First-principles data

r2SCAN meta-GGA predicts that TaGe2 (Fddd, No. 70) has a theoretical density of 11.15 g/cm^3, an E_compound − E_competing phases of 73 meV per atom, a cohesive energy per atom of 5.39 eV atom⁻¹ and a total DOS at the Fermi energy of 0.32 per eV per atom. Measurements on TaGe2 (CrSi2 type, P6222) find a density of 11.28 g/cm³ (pycnometric).
r2SCAN meta-GGA predicts that LaInSbN (R3m) has a shear modulus of 35 GPa and an elastic modulus of 90 GPa.